First-principles data

HSE06 run on baddeleyite-type HfO₂, Sc dopant on a Hf site neighboring a Sc dopant on a Hf site (Sc(Hf)–Sc(Hf)), in its lowest form at each charge (remark: the pair may not be bound; not checked against measurements) finished: ΔV_rel (q = -2, E_F = E_V) = 1.6 Å³, trace of the relaxation volume tensor for q = -2, E_F at the CBM = 1.4 Å³, ∂E^f/∂ε_biax, (001) plane, tensile ε > 0, q = -2, E_F = VBM = -81 meV/%, slope of defect formation energy vs. tensile strain, uniaxial stress along [100], charge -2, Fermi level at the valence band edge = -86 meV/%